CaPtO3 in Cmcm; r2SCAN shifted to the HSE06 gap; refractive index at 589 nm (along a) 2.57; refractive index at 589 nm (along b) 2.35; refractive index at 589 nm (along c) 2.54
SrCrO4 in I41/a; r2SCAN shifted to the HSE06 gap; refractive index at 589 nm (across c) 2.18; refractive index at 589 nm (along c) 2.13 [experimental value: SrCrO4 (P21/c): refractive index 2.01]
monoclinic C12H9ClN4O6 in #4; r2SCAN+rVV10 shifted to the HSE06 gap; refractive index at 589 nm (at 21° from a) 1.65; refractive index at 589 nm (at 26° from c) 2.08; refractive index at 589 nm (along b) 2.22
Bi2ScS4Br in C2/m; r2SCAN shifted to the HSE06 gap + SOC; refractive index at 589 nm (at 12° from c) 3.39; refractive index at 589 nm (at 38° from a) 3.65; refractive index at 589 nm (along b) 3.78
orthorhombic MgCrSi2O6 in #61; r2SCAN+U shifted to the HSE06 gap; refractive index at 589 nm (along a) 1.70; refractive index at 589 nm (along b) 1.70; refractive index at 589 nm (along c) 1.68
RbTiF4 in P4/mbm; r2SCAN+U shifted to the HSE06 gap; refractive index at 589 nm (across c) 1.48; refractive index at 589 nm (along c) 1.52
monoclinic K3ErY2O6 in #12; r2SCAN shifted to the HSE06 gap; refractive index at 589 nm (perpendicular to the ab plane) 1.77; refractive index at 589 nm (along a) 1.84; refractive index at 589 nm (along b) 1.84
monoclinic CaNb2O3(PO4)2 in #15; r2SCAN shifted to the HSE06 gap; refractive index at 589 nm (along b) 1.95; refractive index at 589 nm (at 39° from c) 1.97; refractive index at 589 nm (at 35° from a) 2.00
KAg2SbBr6 in R3; r2SCAN+rVV10 shifted to the HSE06 gap; refractive index at 589 nm (across c) 2.25; refractive index at 589 nm (along c) 2.22
orthorhombic Sr5Sb2O2 in #46; r2SCAN+rVV10 shifted to the HSE06 gap; refractive index at 589 nm (along a) 3.09; refractive index at 589 nm (along b) 3.20; refractive index at 589 nm (along c) 3.13
Cs2GdErTe4 in P-3m1; r2SCAN+rVV10 shifted to the HSE06 gap; refractive index at 589 nm (across c) 2.87; refractive index at 589 nm (along c) 2.65
orthorhombic Cs2PtPo2 in #71; r2SCAN+rVV10 shifted to the HSE06 gap; refractive index at 589 nm (along a) 4.08; refractive index at 589 nm (along b) 3.32; refractive index at 589 nm (along c) 2.44